baddeleyite-type hafnium oxide, W_i, charge -1, spin 1/2, about C1 symmetry, nucleus: W with 5 O at 2.11 to 2.28 Å and 2 Hf at 2.55 to 2.58 Å, part of the defect and with the most spin | DFT-HSE06 (remark: transition-metal guests' couplings missed their lab check; the orbital term is left out, and may be large; the isotropic part lacks core polarization; in a test radical the isotropic part was over 25% off the all-electron value) | axial hyperfine parameter b for ¹⁸³W (with A∥ = a + 2b): -23.1 MHz